Simulation summary

1. [B(C6H6O7)(OH)(H2O)] in water, tetrahedral, singlet, ligand bound by 1 alcohol O and 1 carboxyl O, protonated at carboxyl O ×2; ligand, in any protonation state: citrate: B3LYP-D4/C-PCM with no outer waters bond length from B to the ligand's alcohol O 1.454 Å, length of the bond between B and the carboxyl O of the ligand 1.487 Å, boron–hydroxide bond length 1.399 Å, r(B–O_water) 1.583 Å